First-principles data

We ran DFT (r2SCAN) on orthorhombic Ga2SrSe4 (space group Cccm) and found that its magnetization M is 0.0 μ_B/atom.
When hexagonal Ti2CS (space group P63/mmc) is calculated with r²SCAN+rVV10, the magnetization M is 0.0 μ_B/atom.
When orthorhombic Ni2BaSi (space group Pmmn) is calculated with DFT (r2SCAN), the magnetization M is 0.0 μ_B/atom.
We ran DFT (r2SCAN) on CaGa2S4 (space group I-4) and found that its magnetization M is 0.0 μ_B/atom.
We ran DFT (r2SCAN) on CaAl2Sb2O7 (space group R32) and found that its magnetization M is 0.0 μ_B/atom.
When Y2ScTc2Si3 (space group Cmcm) is calculated with DFT (r2SCAN), the magnetization M is 0.0 μ_B/atom.
When orthorhombic GaCuRb2P2 (space group Pmmn) is calculated with r²SCAN+rVV10, the magnetization M is 0.0 μ_B/atom.
When rhombohedral InSbF6 (space group R-3) is calculated with DFT (r2SCAN), the magnetization M is 0.0 μ_B/atom.
When rhombohedral YSe (space group R3m) is calculated with DFT (r2SCAN), the magnetization M is 0.0 μ_B/atom.
When tetragonal SnBaNa2S4 (space group I-42d) is calculated with DFT (r2SCAN), the magnetization M is 0.0 μ_B/atom.
When tetragonal BiCd6Sr (space group P4/mmm) is calculated with DFT-PBE, the magnetization M is 0.0 μ_B/atom.
We ran DFT (r2SCAN) on orthorhombic Y2GeSi2 (space group Immm) and found that its magnetization M is 0.0 μ_B/atom.
When orthorhombic TiCaN2 (space group Pmmn) is calculated with DFT (r2SCAN), the magnetization M is 0.0 μ_B/atom.
When cubic InAuCa2 (space group Fm-3m) is calculated with DFT (r2SCAN), the magnetization M is 0.0 μ_B/atom.
When cubic Fr2SiF6 (space group Fm-3m) is calculated with hybrid DFT (HSE06), the magnetization M is 0.0 μ_B/atom.
We ran r²SCAN+rVV10 on rhombohedral Bi2SI (space group R-3m) and found that its magnetization M is 0.0 μ_B/atom.
We ran r²SCAN+rVV10 on tetragonal PdTiRb2As2 (space group P-4m2) and found that its magnetization M is 0.0 μ_B/atom.
We ran DFT (r2SCAN) on rock-salt CdTe (space group Fm-3m) and found that its magnetization M is 0.0 μ_B/atom.
We ran DFT (r2SCAN) on orthorhombic AlCaSi (space group Cmcm) and found that its magnetization M is 0.0 μ_B/atom.
We ran r²SCAN+rVV10 on monoclinic Cu2LaTl3Te4 (space group C2/m) and found that its magnetization M is 0.0 μ_B/atom.
When trigonal TlRb2Ge3F9 (space group P3m1) is calculated with DFT (r2SCAN), the magnetization M is 0.0 μ_B/atom.
We ran DFT (r2SCAN) on triclinic Zn2Si2O11P2 (space group P1) and found that its magnetization M is 0.0 μ_B/atom.
When tetragonal CrBaH4 (space group P4/mmm) is calculated with DFT (r2SCAN), the magnetization M is 0.6 μ_B/atom.
We ran DFT (LDA) on orthorhombic PtRhRe (space group Pnma) and found that its magnetization M is 0.0 μ_B/atom.